Computed values

## RbInTe2 (I4/mcm)
AMSET without the carriers' screening of phonons (r²SCAN's bands fitted to HSE06's, with spin-orbit coupling) results
relative contribution of polar optical phonons to electron scattering in the pure crystal at 900 K: 98 %
ratio of the maximum n-type power factor along the best axis to the worst-axis power factor at the same carrier concentration (AMSET, 900 K): 2.4
peak n-type thermoelectric power factor S²σ at 900 K along the most favorable axis, from AMSET: 15.1 μW/(cm K²)
electrical conductivity σ calculated with AMSET for 10¹⁹ cm⁻³ electron doping at 900 K: 29 S/cm
μe (n = 10¹⁹ cm⁻³, 900 K, AMSET): 18 cm2/V·s

## orthorhombic Ag2SO4 (Fddd)
r2SCAN meta-GGA results
bulk modulus B: 68 GPa